{"compound": "RuSbTe4", "space_group": "Pm", "method": "r2SCAN+rVV10", "energy of formation [eV per atom]": -0.18}
{"compound": "ScRu3Au", "space_group": "Pc, monoclinic", "method": "DFT-r2SCAN", "energy of formation [eV per atom]": -0.33}
{"compound": "ScIn3O3", "space_group": "C2/m, monoclinic", "method": "DFT-r2SCAN", "energy of formation [eV per atom]": -1.94}
{"compound": "Ti3Mn2FeN", "space_group": "F-43m, cubic", "method": "DFT-r2SCAN", "energy of formation [eV per atom]": -0.66}